crystal & functional & remark & valence offset (film less substrate) [eV] & conduction offset (film less substrate) [eV] \\
\hline
cubic NaCl(100)/spinel MgIn$_2$S$_4$(100) heterojunction & r2SCAN+rVV10 with HSE06 band edges & - & -0.742 & 3.22 \\
Fm-3m LiCl(100) on P42/mnm NiF2(100) & r2SCAN+rVV10 with HSE06 band edges & - & 0.769 & 2.67 \\
cubic BaZrO$_3$(100)/SiC(110) [F$\bar{4}$3m] heterojunction & r2SCAN+rVV10 with HSE06 band edges & - & -2.72 & -0.265 \\
cubic CaO(100)/SiO$_2$(001) [I$\bar{4}$2d] heterojunction & r2SCAN+rVV10 with HSE06 band edges & - & 1.27 & -1.25 \\
rhombohedral CdCl$_2$(0001)/orthorhombic CsS(010) heterojunction & r2SCAN+rVV10 with HSE06 band edges & - & -4.17 & -2.01 \\
hexagonal CdS(10$\bar{1}$0)/cubic CaS(100) heterojunction & r2SCAN+rVV10 with HSE06 band edges & - & 0.330 & -0.874 \\
hexagonal InGaO$_3$(0001)/monoclinic BiO$_2$(100) heterojunction & r2SCAN+rVV10 with HSE06 band edges & - & -0.248 & 0.740 \\
cubic BaF$_2$(111)/rhombohedral MoS$_2$(0001) heterojunction & r2SCAN+rVV10 with HSE06 band edges & - & -3.42 & 4.00 \\
I41/a CaWO4(001) on P21/c TaON(100) & r2SCAN+rVV10 with HSE06 band edges & - & -2.27 & 0.236 \\
Pnma SrHfO3(010) on F-43m InP(100), fit 2 & r2SCAN+rVV10 with HSE06 band edges & - & -1.99 & 2.37 \\
cubic SrTiO$_3$(100)/rock-salt TbN(100) heterojunction & r2SCAN+rVV10 with HSE06 band edges & 4f levels left out & -1.87 & 0.735 \\
cubic MgAl$_2$O$_4$(100)/delafossite CuCrO$_2$(1$\bar{1}$02) heterojunction & r2SCAN+rVV10 with HSE06 band edges & - & -1.51 & 2.50 \\
rhombohedral InF$_3$(10$\bar{1}$4)/cubic MgSe$_2$(110) heterojunction & r2SCAN+rVV10 with HSE06 band edges & - & -4.69 & -0.920 \\
cubic CaF$_2$(110)/cubic ZnSe(110) heterojunction & r2SCAN+rVV10 with HSE06 band edges & - & -4.59 & 2.56 \\
Fm-3m KF(100) on Fm-3m Rb2PbCl6(100) & r2SCAN+rVV10 with HSE06 band edges & - & -0.847 & 5.28 \\
cubic BaSe(100)/eulytite-type Bi$_4$Ge$_3$O$_{12}$(100) heterojunction & r2SCAN+rVV10 with HSE06 band edges & - & 2.01 & 0.0916 \\
rhombohedral Al$_2$O$_3$(01$\bar{1}$2)/trigonal SrSb$_2$O$_6$(10$\bar{1}$1) heterojunction & r2SCAN+rVV10 with HSE06 band edges & - & 0.445 & 3.79 \\
rhombohedral NaLuS$_2$(10$\bar{1}$4)/rhombohedral KLuS$_2$(10$\bar{1}$1) heterojunction, lattice match 2 & r2SCAN+rVV10 with HSE06 band edges & - & -0.148 & -0.182 \\
tetragonal SrCu$_2$O$_2$(100)/foordite SnNb$_2$O$_6$(100) heterojunction & r2SCAN+rVV10 with HSE06 band edges & - & 0.728 & 1.34 \\
cubic SrSe(100)/cubic PbSe(100) heterojunction, lattice match 2 & r2SCAN+rVV10 with HSE06 band edges & - & -0.782 & 1.85 \\
rock-salt MgO(100)/rhombohedral GeTe(11$\bar{2}$0) heterojunction, lattice match 2 & r2SCAN+rVV10 with HSE06 band edges & - & -1.84 & 4.15 \\
P63mc BeO(11-20) on Fm-3m RbCl(110) & r2SCAN+rVV10 with HSE06 band edges & - & -0.364 & 2.94 \\
hexagonal CdSe(0001)A/rhombohedral Bi$_2$Te$_2$S(0001) heterojunction, lattice match 2 & r2SCAN+rVV10 with HSE06 band edges & - & 0.149 & 1.37 \\
tetragonal CuGaS$_2$(101)/α-CdP$_2$(110) heterojunction & r2SCAN+rVV10 with HSE06 band edges & - & -0.0729 & -0.00647 \\
Fm-3m LiI(100) on Pnnm RuP2(101) & r2SCAN+rVV10 with HSE06 band edges & - & -1.59 & 2.33 \\
cubic Li$_2$Te(111)/cubic ZnSe(111)B heterojunction, lattice match 3 & r2SCAN+rVV10 with HSE06 band edges & - & -0.998 & -0.420 \\
cubic RbCl(100)/tetragonal Sr$_4$P$_2$O(001) heterojunction & r2SCAN+rVV10 with HSE06 band edges & - & -4.03 & 0.361 \\
orthorhombic Pb$_2$OClF(010)/cubic AlP(110) heterojunction & r2SCAN+rVV10 with HSE06 band edges & - & -1.49 & -0.421 \\
Fm-3m BaF2(110) on Imma MgB7(001), fit 3 & r2SCAN+rVV10 with HSE06 band edges & - & -5.16 & 1.52 \\
cubic ZnAl$_2$O$_4$(100)/spinel ZnCr$_2$O$_4$(100) heterojunction & r2SCAN+rVV10 with HSE06 band edges & - & -1.15 & 0.629 \\
tetragonal ZnSnP$_2$(110)/zinc-blende BeTe(110) heterojunction & r2SCAN+rVV10 with HSE06 band edges & - & -0.0843 & -0.751 \\
Fm-3m KBr(100) on F-43m InSb(100) & r2SCAN+rVV10 with HSE06 band edges & - & -3.28 & 2.15 \\